compound & symmetry & theory & result \\
\hline
ZrPtAl₂ & Pnma & r²SCAN & states at Fermi level with spin-orbit coupling 0.15 per eV per atom; cohesive energy with spin-orbit coupling 5.41 eV/atom \\
K₂RhNp₃O₁₂ & P1 & r²SCAN+U & electrons per atom (filled shells, K 3p) 6.0; band centre from the valence band top (filled shells, K 3p) -12.81 eV; electrons per atom (filled shells, Rh 4d) 6.8; band centre from the valence band top (filled shells, Rh 4d) -3.31 eV; electrons per atom (filled shells, Np 6d) 1.6; band centre from the valence band top (filled shells, Np 6d) -3.93 eV \\
TlBiMg2O6 & R3 & r²SCAN & hole mass (in the ab plane) 3.7 m_e; hole mass (along c) 2.8 m_e \\
Bi2OF4 & C2/c & r²SCAN shifted to the HSE06 gap + spin-orbit coupling & onset of direct absorption at 1 per μm 5.03 eV; calculated onset above band gap 0.09 eV; onset of direct absorption at 10 per μm 5.40 eV; direct absorption at 589 nm 0.00 per μm; efficiency of an ideal solar cell 0.5 μm thick by direct absorption 0.0 % \\
Ta₃NbS₆ & P6₃22 & r²SCAN & electrons per atom (filled shells, Ta 5d) 4.0; electrons per atom (filled shells, Nb 4d) 4.1; band centre from the valence band top (filled shells, Nb 4d) -3.34 eV; electrons per atom (filled shells, S 3p) 4.4; band centre from the valence band top (filled shells, S 3p) -5.00 eV \\
Na₂Mg₅(PO₄)₄ & P1̄ & r²SCAN & shear modulus 56.0 GPa; Young's modulus 138 GPa; Poisson ratio 0.24; density 3.01 g/cm³; hydrostatic bulk modulus 83.9 GPa; universal anisotropy index 0.54 \\
schuetteite (mercuric subsulfate) & P3₁ & r²SCAN & hole mass (in the ab plane) 2.1 m_e; hole mass (along c) 8.9 m_e \\
Sr₂CoTeO₆ & P1̄ & r²SCAN+U & hole mass (at 18° from [1−10]) 2.5 m_e; hole mass (at 23° from the normal to the ab plane) 3.6 m_e; hole mass (at 17° from [11−1]) 4.9 m_e \\
Y₃MgCu₂AgIn₂ & Amm2 & r²SCAN & permittivity at 633 nm (ε1) -2.2; permittivity at 633 nm (ε2) 22 \\
YAgIn & P6̄m2 & r²SCAN & calculated band gap 0.0 eV \\
Cs2NaGaP2 & Ibam & HSE & calculated least direct gap 2.21 eV; calculated band gap with spin-orbit coupling 2.15 eV \\
NpRh2Si2 & I4/mmm & r²SCAN & mean Bader charge (Np) 1.54 e; mean Bader charge (Rh) -0.95 e; mean Bader charge (Si) 0.18 e \\